Compound & Symmetry & Case & Theory & Remark & Specific surface energy [J m⁻²] \\
\hline
MoNb$_3$Ta(100) & P-1 & 10.3 Å thick & optB88-vdW & doubtful: it includes the strain energy of another functional's geometry & 2.67 \\
K$_2$IrBr$_6$ (potassium hexabromoiridate(IV)) & C2/m & (001)-oriented surface, 17.8 Å thick & SevenNet-0 (machine-learned potential) & - & 0.05 \\
Rb2AgNbS4 & Fddd & (010) surface, 16.9 Å film & DFT (r2SCAN) & - & 0.24 \\
AgAu$_4$Pt(010) & Cmc2$_1$ & 22.1 Å thick & EAM (force field) & doubtful: the cells may differ in a second way, such as a distortion that only some of them made, so their differences needn't come from the stated change & 1.18 \\